Computed values

formula  space group  system  theory  remark  formation energy per atom [eV atom⁻¹]
Pt$_5$CoCu$_4$Bi$_2$  Cm, #8  -  GGA-PBEsol  -  0.02
YAuO$_3$  R$\bar{3}$c, #167  -  r²SCAN  -  -1.75
Cu$_5$AgP  P4/mmm, #123  -  r²SCAN  -  0.02
MgHgZn$_2$Te$_4$  Amm2, #38  -  GGA-PBEsol  -  -0.43
SrZrTeO6  P312  -  LDA  doubtful: it includes the strain energy of another functional's geometry  -2.69
Gd$_3$SnN  Pm$\bar{3}$m, #221  -  HSE06  doubtful: it includes the strain energy of another functional's geometry  -1.06
YSc$_4$AlN$_6$  P3m1, #156  -  HSE06  -  -1.84
TaW3SSe7  P3m1  -  LDA  doubtful: it includes the strain energy of another functional's geometry  -0.65
Cs$_2$ZrClBr$_5$  I4mm, #107  -  r²SCAN  -  -2.09
NbAlRu  Pmma, #51  -  r2SCAN+D3(BJ)-ATM  -  -0.34
In$_5$GaP$_5$Sb  Pmm2, #25  -  GGA-PBEsol  -  -0.17
ZrNbSnS$_6$  P$\bar{3}$1c, #163  -  rev-vdW-DF2  -  -1.07
Fe7Ge  I4/mmm  -  PET-OMat-S (machine-learned potential)  -  -0.05
Mg$_6$MnAs$_2$  P$\bar{6}$2m, #189  P$\bar{6}$2m configuration, 42% heteroatomic pairs  MACE-MPA-0 (machine-learned potential)  not the ground state  -0.14
TaMoCo3Ni3  Amm2  -  GGA-PBEsol  -  -0.22
MoCr$_2$Ge  Ama2, #40  -  WC  doubtful: it includes the strain energy of another functional's geometry  -0.07
SrCoCuZn  R3m, #160  -  HSE06  -  -0.08
CdAlBSnO$_6$  R3, #146  -  r²SCAN  doubtful: it includes the strain energy of another functional's geometry  -2.14
Pt$_2$Ni$_9$Ge  I4/mmm, #139  I4/mmm configuration, 67% heteroatomic pairs  BEEF-vdW  doubtful: it includes the strain energy of another functional's geometry  -0.11
V4InAlC2  P-6m2  -  optB88-vdW  -  -0.46
Mg$_4$CdZnS$_6$  P2/m, #10  -  BLYP  -  -1.16
Sc$_4$BiTe$_2$Se  I4/mmm, #139  -  r²SCAN  -  -1.28
AgPbSeBr  P4/nmm, #129  -  rVV10  -  -0.14
MgBeHg$_4$S$_6$  Cm, #8  -  PET-MAD-S 1.6 (machine-learned potential)  -  -0.63